DFT results

HSE run on Ba₃UHf₂O₉ (P3̄m1) finished: theoretical bandgap = 2.15 eV
r²SCAN run on Pb₂BiVO₆ (Pnma) finished: bismuth 6p occupation number per atom = 1.3, VBM-referenced center of mass of the occupied Bi 6p partial DOS = -3.35 eV, vanadium 3d occupation number per atom = 3.0, VBM-referenced center of mass of the occupied V 3d partial DOS = -3.31 eV, oxygen 2p occupation number per atom = 4.9, VBM-referenced center of mass of the occupied O 2p partial DOS = -2.35 eV
r²SCAN run on CaLaPdGa (F4̄3m) finished: gallium 4s occupation number per atom = 1.4, centroid of the occupied Ga 4s PDOS (E_F = 0) = -5.95 eV, gallium 4p occupation number per atom = 2.4, centroid of the occupied Ga 4p PDOS (E_F = 0) = -1.37 eV
r2SCAN+rVV10 shifted to the HSE06 gap run on C₆H₂CdN₂O₄ (P2₁/c) finished: direct absorption edge (α = 1 μm⁻¹) = 4.25 eV, theoretical optical absorption onset relative to E_g = 0.08 eV, direct absorption edge (α = 10 μm⁻¹) = 4.34 eV, direct absorption coefficient at 589 nm = 0.00 per μm, photovoltaic efficiency limit of a 0.5 μm film from direct optical transitions = 0.0 %
r2SCAN+rVV10 run on Y₂Ag₂TeSe₃ (Cm) finished: Ag–Se nearest-neighbor distance = 2.73 Å, Ag–Te nearest-neighbor distance = 2.79 Å, Y–Se nearest-neighbor distance = 2.83 Å
r²SCAN run on Co₆Zn₂CN (P4/mmm) finished: logarithmic volume derivative of the magnetic moment = 1.41, bulk modulus = 216 GPa
r²SCAN run on Ba₃Zn₄Al₂ (C2/m) finished: elastic stiffness C46 = 7.0 GPa
r²SCAN run on silver orthovanadate (Pmn2₁) finished: theoretical bandgap = 1.08 eV
r²SCAN run on La₅NiAg₂ (Pbam) finished: mean Bader charge on lanthanum atoms = 0.99 e, mean Bader charge on nickel atoms = -1.64 e, mean Bader charge on silver atoms = -1.65 e
r²SCAN run on La₂GeRuO₈ (C2) finished: Ru NQCC (absolute value) = 153 MHz, max. NQR freq. (Ru) = 44.1 MHz
r²SCAN run on ScCu₅Al₇ (Imm2) finished: maximum ρλ over the transport axes = 24.1 ×10⁻¹⁶ Ω m²
r2SCAN+rVV10 run on Cd(C₂H₆OS)₂(SCN)₂ (P1̄) finished: elastic stiffness C11 = 39.5 GPa, elastic stiffness C12 = 6.6 GPa, elastic stiffness C13 = 10.0 GPa, elastic stiffness C22 = 22.8 GPa, elastic stiffness C23 = 13.0 GPa, elastic stiffness C33 = 25.5 GPa
r²SCAN run on Ga₂Sn (Fd3̄m) finished: real part of the relative permittivity at 633 nm = -58, ε_2 at 633 nm = 18
r²SCAN run on Ba₂In₃Sn₂ (C2/m) finished: imaginary dielectric function ε_2 (interband only) at 0.5 eV = 49, imaginary dielectric function ε_2 (interband only) at 0.75 eV = 45, imaginary dielectric function ε_2 (interband only) at 1 eV = 31, imaginary dielectric function ε_2 (interband only) at 1.25 eV = 27, imaginary dielectric function ε_2 (interband only) at 1.5 eV = 25, imaginary dielectric function ε_2 (interband only) at 2 eV = 21
r2SCAN+rVV10 run on BiO(NO3) (Aem2) finished: effective hole mass for density of states calculations = 14 m_e, effective DOS N_v (T = 300 K) = 1.3e+21 cm^-3, energy offset between the first and second valence bands = 0.00 eV
r²SCAN run on Y₃Pt₂Sn₃ (P6̄2m) finished: mean atomic volume = 23.5 Å³/atom
r²SCAN run on MgGa6Al3 (P21/m) finished: distance between nearest gallium atoms = 2.78 Å, Ga–Al nearest-neighbor distance = 2.80 Å, Mg–Ga nearest-neighbor distance = 2.86 Å
r2SCAN+rVV10 run on Hg₂SnSe₄ (I4̄) finished: Sn–Se nearest-neighbor distance = 2.55 Å, Hg–Se nearest-neighbor distance = 2.68 Å
r²SCAN run on Cu₄InGe (F4̄3m) finished: mean atomic volume = 14.2 Å³/atom
r2SCAN+rVV10 run on Tl₃Ca₂US₆ (C2/m) finished: net spin moment = 0.00 μ_B/atom
r²SCAN run on eta-Cu₂In (P6₃/mmc) finished: real part of the relative permittivity at 633 nm = -6.2, ε_2 at 633 nm = 36
r²SCAN run on Sc₆PtAu₅ (Immm) finished: unscreened intraband plasma energy = 5.18 eV, unscreened plasma energy (minimum over polarisation directions) = 4.92 eV, lowest plasmon energy ħω_pl = 11.98 eV, −Re(ε)/Im(ε) at a wavelength of 633 nm = 0.72, α_s (opaque sample) = 39 %, visible light transmittance of a 10 nm film = 62 %
r²SCAN run on PtCu₂Zn₈ (Imm2) finished: unscreened intraband plasma energy = 6.52 eV, unscreened plasma energy (minimum over polarisation directions) = 5.52 eV, lowest plasmon energy ħω_pl = 13.19 eV, −Re(ε)/Im(ε) at a wavelength of 633 nm = 0.45, α_s (opaque sample) = 26 %, visible light transmittance of a 10 nm film = 21 %
r2SCAN+rVV10 run on Cs₃TlBr₆ (P2₁/c) finished: electric field gradient (EFG) V_zz at thallium nuclei = 4.16 ×10²¹ V/m², EFG asymmetry parameter η at the Tl site = 0.32